Simulation summary

Within r2SCAN on HSE06 geometries, a substitutional Cu impurity at the Si site in α-quartz silicon(IV) oxide (space group P3₂21, trigonal) (charge +1, spin 2, about C2 symmetry, nucleus: Cu with 4 O at 1.74 to 1.99 Å, part of the defect and with the most spin) (remark: transition-metal guests' couplings missed their lab check; a lower, rearranged state exists; much of the isotropic part may be the PAW potential's error; the orbital term is left out, and may be large) is found to have an isotropic ⁶³Cu HFCC of -58.5 MHz.
Within hybrid DFT (HSE06), a substitutional Cu atom in c-elemental silicon (charge 0, spin 1/2, about Cs symmetry, nucleus: Cu with 4 Si at 2.28 to 2.37 Å, part of the defect, 2.37 Å from the atom with the most spin) (remark: transition-metal guests' couplings missed their lab check; not the lowest state that a search found; not HSE06's ground state; may be spin-contaminated; sensitive to the k-mesh; much of the isotropic part may be the PAW potential's error; rough, as it's sensitive to the k-mesh; the orbital term is left out, and may be large) is found to have an isotropic ⁶³Cu HFCC of -78.0 MHz.
A substitutional Cu impurity at the Hf site in baddeleyite-type hafnium(IV) oxide (charge 0, spin 1/2, about C1 symmetry, nucleus: Cu with 4 O at 1.81 to 1.89 Å, part of the defect, 3.06 Å from the atom with the most spin) was studied in DD-PBE0 on HSE06 geometries (remark: transition-metal guests' couplings missed their lab check; a lower, rearranged state exists), where its isotropic ⁶³Cu HFCC equals -4.59 MHz and its ⁶³Cu anisotropic hyperfine constant b (A∥ = a + 2b) equals 2.28 MHz.
A substitutional Cu impurity at the Ti site in rutile titanium(IV) oxide (space group P4₂/mnm, tetragonal) (charge -1, spin 1, about D2h symmetry, nucleus: Cu with 6 O at 1.99 Å, part of the defect and with the most spin) was studied in PBEsol on HSE06 geometries (remark: transition-metal guests' couplings missed their lab check; much of the isotropic part may be the PAW potential's error; the orbital term is left out, and may be large), where its isotropic ⁶³Cu HFCC equals -164 MHz.
A substitutional Cu impurity at the Hf site in ordered Hf₀.₅Zr₀.₅O₂ (space group Pc, monoclinic) (polar orthorhombic phase, Hf and Zr in alternate (001) planes, charge 0, spin 3/2, about C1 symmetry, nucleus: Cu with 6 O at 1.96 to 2.17 Å, part of the defect and with the most spin) was studied in DD-PBE0 on HSE06 geometries (remark: transition-metal guests' couplings missed their lab check; a lower, rearranged state exists; much of the isotropic part may be the PAW potential's error; the orbital term is left out, and may be large), where its isotropic ⁶³Cu HFCC equals -198 MHz.
A H interstitial adjacent to a substitutional Cu impurity at the Zn site in zincite (zinc monoxide) (charge +1, spin 1/2, about Cs symmetry, nucleus: Cu with 3 O at 1.84 to 1.90 Å and 1 H at 1.99 Å, part of the defect and with the most spin) was studied in DD-PBE0 on HSE06 geometries (remark: transition-metal guests' couplings missed their lab check; much of the isotropic part may be the PAW potential's error; the orbital term is left out, and may be large), where its isotropic ⁶³Cu HFCC equals -209 MHz.